LaO3Y [#156] by PW91 → volume per atom 15.3 Å³/atom
CHfN4Zr4 [#44] by DFT (PBEsol) → electronic DOS in a window of about ±0.2 eV centered on the Fermi energy 0.310 states/eV per atom
Ti3Co2Ni2Si5 [Pmm2], +2% biaxial strain in the (001) plane by r2SCAN meta-GGA → electronic DOS in a window of about ±0.4 eV centered on the Fermi energy 0.417 states/eV per atom
rutile FeF2 [P42/mnm], +2.25% shear strain between [110] and [001] by DFT (PBE) → magnetic moment per atom 0.00 μB/atom; vs expt.: FeF2 (amorphous): saturation moment per atom 1.3 μB (film, approximate; saturated at high field, below 21 K, magnetization)